Simulation summary

With r²SCAN, we obtain for LiNbTeO6 [No. 146] a formation energy from the elements of -2.00 eV atom⁻¹.
Calculations on TlPF6 [Pa-3] with r²SCAN yield a formation energy from the elements of -2.71 eV atom⁻¹.
Calculations on Cs2Ag2VS4 [No. 72] with r2SCAN+rVV10 (remark: the magnetic order is undecided) yield a magnetic moment of 0.11 μB per atom.
Calculations on Sr4Lu6O13 [No. 11] with r2SCAN+U, at the ground state's structure yield an estimated energy gap from the Eu²⁺ 5d level to the bottom of the conduction band of 0.78 eV.
Calculations on Cu2CdO3 [No. 59] with r²SCAN yield a maximum local moment m_max of 0.54 Bohr magnetons, a μ0M of 0.00 T and a magnetic energy difference ΔE = E_other − EFM (lowest-energy other order) of -113 meV per magnetic atom.
Calculations on Li3LuF6 [No. 148] with r²SCAN yield a computed band gap of 7.38 eV.
Calculations on K2PdC2 [No. 164] (start: HSE06) with G₀W₀@HSE06 yield a minimum direct gap minus fundamental gap (G0W0 on HSE06) of 0.03 eV.
Calculations on Rb2SbCl6 [No. 123] with HSE06 yield a computed Eg^dir of 0.56 eV.
Calculations on KMn2AsS [I4mm] with r2SCAN+rVV10 yield a mean atomic volume of 22.2 Å^3/atom.
Calculations on brownmillerite Ca2Cr2O5 with r2SCAN+U yield a mass density of 3.98 g/cm³ and a signed distance to the hull of all other phases (positive above) of 155 meV per atom.
With r2SCAN+rVV10, we obtain for Mg2ZrI6 [No. 11] a computed band gap of 0.33 eV.
Calculations on Nb2Ir2BeGa2 [No. 122] with GGA-PBE yield a magnetic moment of 0.00 μB per atom.
Calculations on Cs2KCl3 [No. 63] with r2SCAN+rVV10 yield a mean atomic volume of 34.3 Å^3/atom.
With r2SCAN+U, we obtain for Ca2OsVO6 [No. 14] a maximum local moment m_max of 1.28 Bohr magnetons, a μ0M of 0.10 T and a magnetic energy difference ΔE = E_other − EFM (lowest-energy other order) of -185 meV per magnetic atom.
With r²SCAN, we obtain for Ni4ZnGa [No. 38] a computed band gap of 0.00 eV.
Calculations on Rb2MgF4 [No. 227] with r²SCAN yield a mass density of 3.32 g/cm³, a signed distance to the hull of all other phases (positive above) of 169 meV per atom and an E_coh of 4.16 eV atom⁻¹.
Calculations on Cs2GaAlH4 [No. 11] with r²SCAN yield a formation energy from the elements of -0.28 eV atom⁻¹.
Calculations on Cr2VWO8 [No. 12] (transition: Curie) with PBE+U fit to orders yield a θCW (fit to energies of magnetic configurations) of 103 K, a width of the magnon spectrum from mapping the energies of magnetic orders onto a spin model of 126 meV and a spin stiffness D (fit to magnetic orderings) of 69 meV Å².
Calculations on KFeZr2Se5 [No. 11] with r²SCAN yield a magnetic moment of 0.00 μB per atom.
Calculations on Na2Fe3SbO8 [No. 212] with r2SCAN+U yield a mass density of 4.57 g/cm³ and a signed distance to the hull of all other phases (positive above) of 60 meV per atom.
With r2SCAN+U, we obtain for Cu2Ni3O8 [C2/m] a maximum local moment m_max of 0.83 Bohr magnetons, a μ0M of 0.01 T and a spin polarization ratio at the Fermi energy (absolute value) of 74 %.
Calculations on Lu3MnC4 [No. 71] with r²SCAN yield a magnetic moment of 0.00 μB per atom.
Calculations on Pd2InGa [No. 194] with r²SCAN yield a mean atomic volume of 17.1 Å^3/atom.
With r2SCAN+U, we obtain for VOF2 [No. 9] a mean atomic volume of 12.3 Å^3/atom.